a lone ruthenium atom on copper (111) carrying 25% of a monolayer of oxygen was studied in transition-state theory on PBEsol with r²SCAN+rVV10's prefactor (remark: not checked against measurements; the adatom is metastable, as it's lower once it enters or rearranges the surface; the added element's arrangement is assumed), where its single-path hopping rate in the most favourable direction at 25 °C equals 2.1e-15 s⁻¹, its single-path hopping rate in the most favourable direction at 100 °C equals 8e-10 s⁻¹, its single-path hopping rate in the most favourable direction at 250 °C equals 0.0018 s⁻¹ and its single-path hopping rate in the most favourable direction at 400 °C equals 6.2 s⁻¹.